Task: estimate the r2SCAN result for the Co-Rh-Ga compound CoRh2Ga3 (P4/mmm).
Answer: real part of the dielectric function at 633 nm 3.4 and imaginary part of the dielectric function at 633 nm 16

Q: What does r²SCAN+rVV10 shifted to the HSE06 gap give for C11H14ClN3O (P21)?
A: The E_onset (direct absorption, α = 1/μm) is 4.14 eV, the calculated E_onset − Eg is 0.00 eV, the E_onset (direct absorption, α = 10/μm) is 4.18 eV, the α_dir(589 nm) is 0.00 per μm and the ideal PCE at 0.5 μm absorber thickness (direct transitions only) is 0.0 %.

Q: What does r²SCAN+U give for Mn3O4F2 (P21/c)?
A: The electron density-of-states effective mass is 2.1 m_e, the effective DOS Nc (T = 300 K) is 7.8e+19 per cm³, the ΔE to next CB (same spin) is 0.00 eV, the separation between the spin-up and spin-down conduction band minima is 1.76 eV, the effective hole mass is 3.8 m_e and the hole DOS effective mass is 3.3 m_e.

Task: estimate the r²SCAN+U result for Cr2VO5 (chromium vanadium oxide) (I4_1/amd).
Answer: absolute value of the nuclear quadrupole coupling constant of vanadium 13.2 MHz and maximum vanadium nuclear quadrupole resonance (NQR) frequency 2.83 MHz

Task: estimate the r²SCAN+rVV10 result for C16H16Cl2O2Sn (Cc).
Answer: elastic constant C11 14.7 GPa, elastic constant C12 9.2 GPa, elastic constant C13 7.2 GPa, elastic constant C22 18.0 GPa, elastic constant C23 11.0 GPa and elastic constant C33 24.0 GPa

Q: What does r2SCAN give for RbIO3 (Pmn2_1)?
A: The c-axis hole mass mh,c is 0.62 m_e, the hole mass along the a-axis is 0.93 m_e and the hole effective mass along the b axis is 1.1 m_e.

Q: What does r²SCAN shifted to the HSE06 gap give for LiAgCu2Cl4 (I-42m)?
A: The long-wavelength refractive index is 1.85, the ion-clamped dielectric constant is 3.41, the real refractive index (589 nm) is 1.90, the birefringence Δn at long wavelengths is 0.027, the double refraction for 589 nm light is 0.033 and the Abbe value is 19.

Task: estimate the r2SCAN result for Sr3Ge5 (Cmcm).
Answer: nearest-neighbour Ge–Ge distance 2.60 Å and shortest Sr–Ge bond length 3.18 Å

Q: What does r2SCAN give for MgZn4Sn (F-43m)?
A: The ε2^inter(3 eV) is 6.3 and the ε2^inter(5 eV) is 1.3.

Task: estimate the r²SCAN+rVV10 result for K4HCl2F (P2/m).
Answer: formation energy per atom -1.93 eV/atom

Task: estimate the r2SCAN result for Ba3NdRu2O9 (P63/m).
Answer: VB1–VB2 splitting in the spin channel of the VBM 0.00 eV

Task: estimate the HSE06 result for Li2BeCl4 (lithium beryllium chloride) (Pnma).
Answer: calculated band gap Eg 7.82 eV